First-principles data

MnFe3Pt2Pd2 (Pmmm), +2.4% uniaxial strain along [100]
functional: GGA-PBEsol
length of lattice vector a: 3.739 Å
lattice parameter b: 3.837 Å
c: 7.539 Å
mass density: 12.68 g/cm^3
mean nearest-neighbour (NN) spacing: 2.621 Å
minimum first-shell distance around Mn: 2.593 Å

rhombohedral ZnMgSi2O6 (R3, #146), (10-10) plane strained biaxially by +1.5%
functional: GGA-PBEsol
strain energy per atom: 4.421 meV per atom
mean biaxial stress (tension positive): 5.489 GPa

orthorhombic PbZnS2 (Pmmn, #59)
functional: AM05
calculated E_gap: 0.35 eV

cubic Os2RbO6 (Fd-3m, #227), (001) biaxial strain, ε∥ = -2.25%, ε⊥ = 0
functional: GGA-PBEsol
average DOS within approximately ±0.4 eV of the Fermi level: 0.589 states/eV per atom
strain energy per atom: 16.19 meV per atom
mean biaxial stress (tension positive): -7.820 GPa

trigonal Sn3VS7Se (P3m1, #156), (0001) plane strained biaxially by +1%
functional: r²SCAN
magnetic moment: 0.08 μB per atom

AlNb2C MAX phase (P63/mmc, #194)
functional: r²SCAN
average DOS within approximately ±0.2 eV of the Fermi level: 0.370 states/eV per atom

orthorhombic Rh5Gd2B4 (Fmmm, #69)
functional: PBE+U
E_f: -0.70 eV atom⁻¹

tetragonal PbAg2GeSe4 (I-4, #82), +2% strain along [110], no Poisson relaxation
functional: GGA-PBE
remark: doubtful
CBM effective mass: 0.46 m₀

cubic MgCa3 (Fm-3m, #225)
functional: GGA-PBE
average DOS within approximately ±0.2 eV of the Fermi level: 1.205 states/eV per atom
average Fermi velocity: 3.088 10⁵ m/s

HfTiN2O (Cm)
functional: r²SCAN
remark: doubtful: it includes the strain energy of another functional's geometry
E_f: -2.29 eV atom⁻¹

orthorhombic Nb2TaBaO6 (Amm2, #38)
functional: GGA-PBE
average DOS within approximately ±0.2 eV of the Fermi level: 0.320 states/eV per atom

rhombohedral Sn3ZrS8 (R-3m, #166)
functional: GGA-PBE
E_f: -0.62 eV atom⁻¹